DFT results

tetragonal Bi1 Li1 (space group #123); r2SCAN+rVV10; elastic shear modulus 12 GPa; Young's modulus 33 GPa
cubic Mo1 Nb3 (space group #225); r²SCAN; elastic shear modulus 28 GPa; Young's modulus 81 GPa
Hg8Zn3NiTe12 (space group P1); r2SCAN+rVV10; elastic shear modulus 13 GPa; Young's modulus 36 GPa
tetragonal Mn4 N3 (space group #139); r²SCAN; elastic shear modulus 101 GPa; Young's modulus 245 GPa
tetragonal O48 Pb16 Rh1 Ti15 (space group #107); r²SCAN; elastic shear modulus 46 GPa; Young's modulus 115 GPa
HgCdTeS (space group I212121); r2SCAN+rVV10; elastic shear modulus 14 GPa; Young's modulus 39 GPa
monoclinic Ho1 K3 O8 P2 (space group #11); r²SCAN; elastic shear modulus 36 GPa; Young's modulus 90 GPa
orthorhombic B1 Er4 Te3 (space group #65); r2SCAN+rVV10; elastic shear modulus 46 GPa; Young's modulus 113 GPa